Calculations on Li3Ni2VO6 [C2/m, no. 12] with PBE+U yield a net magnetization of 0.3 μB/atom.